Simulation summary

compound, case, functional, remark, thermochemical threshold energy at 0 K [eV]
gas-phase dissociative electron attachment e⁻ + RhMe(CO)4 → Rh(CO)4⁻ + CH3, -, ωB97M-V//ωB97X-D3(BJ), not checked against measurements, -0.52
gas-phase dissociative ionization e⁻ + Rh(thd)(CO)2 → Rh(CO)2 + thd⁺ (rearranged) + 2 e⁻, "thd: 2,2,6,6-tetramethyl-3,5-heptanedionato", PBE0-D3(BJ)//ωB97X-D3(BJ), not checked against measurements, 10.27
the gas-phase ion-pair formation e⁻ + HfCpH3 → HfCpH2⁺ + H⁻ + e⁻, -, r2SCAN-D4//ωB97X-D3(BJ), not checked against measurements, 8.97
gas-phase dissociative ionization e⁻ + GeCl3(Me-amd) → GeCl2(Me-amd)⁺ + Cl + 2 e⁻, "Me-amd: N,N'-dimethylacetamidinato", PBE0-D3(BJ)//ωB97X-D3(BJ), not checked against measurements, 9.56
gas-phase dissociative ionization e⁻ + Mg(allyl)2 → Mg(allyl)⁺ + allyl + 2 e⁻, -, CCSD(T)//ωB97X-D3(BJ), not checked against measurements, 8.87
dipolar dissociation (DD) channel e⁻ + SbFBr₂ → Br⁻ + [SbFBr]⁺ + e⁻ (gas phase), -, CCSD(T)//ωB97X-D3(BJ), not checked against measurements, 7.88
Br⁻ production by DEA to gas-phase CFBrI₂ with CFI₂ as the neutral fragment, -, ωB97M-V//ωB97X-D3(BJ), not checked against measurements, -0.80
the gas-phase dissociative ionization e⁻ + NiH → Ni⁺ + H + 2 e⁻, -, CCSD(T)//ωB97X-D3(BJ), not checked against measurements, 10.47
the gas-phase dissociative ionization e⁻ + TaCl2I → TaCl2⁺ + I + 2 e⁻, -, ωB97M-V//ωB97X-D3(BJ), "not checked against measurements; includes a large, rough spin-orbit shift; a ground state's spin is unsure", 11.00
dipolar dissociation (DD) channel e⁻ + ReO₃F → O⁻ + [ReO₂F]⁺ + e⁻ (gas phase), -, PBE0-D3(BJ)//ωB97X-D3(BJ), not checked against measurements, 14.66
the gas-phase dissociative ionization e⁻ + CoCp(OH2) → CoCp⁺ + H2O + 2 e⁻, -, PBE0-D3(BJ)//ωB97X-D3(BJ), not checked against measurements, 7.45
the gas-phase dissociative electron attachment e⁻ + YCl2(OiPr) → YCl2 + OiPr⁻, -, B2GP-PLYP-D3(BJ)//ωB97X-D3(BJ), not checked against measurements, 3.37